Computed values

Crystal, System, Method, Remark, Result
SiGe (F-43m) with Cd replacing 1.56% of the Ge atoms (3.7×10²⁰ cm⁻³), "ordered alloy, periodic array of neutral dopants, at the undoped r2SCAN lattice, no spin-orbit coupling", r2SCAN, not checked against measurements; its carriers are neither clearly free nor bound; the valence band edge is ill-defined, "theoretical mean energy of the in-gap impurity band above the valence band maximum 0.11 eV; theoretical in-gap impurity band minimum (energy above the VBM) 0.02 eV; theoretical maximum energy of the in-gap impurity band (IB), referenced to Ev 0.27 eV; occupied fraction of the impurity-derived gap states 31 %; Cd contribution to the impurity band in the band gap 12 %; percentage of the dopant-induced band in the gap residing on the atoms next to cadmium 20 %"
surface reaction HCHO_ads → HCO_ads + H_ads on single-crystal Ir(100), -, optB88-vdW//rev-vdW-DF2, the same calculation in rev-vdW-DF2 missed its lab check, transition-state energy relative to the adsorbed reactant 0.01 eV; transition-state energy referenced to the vapor-phase reactant -1.36 eV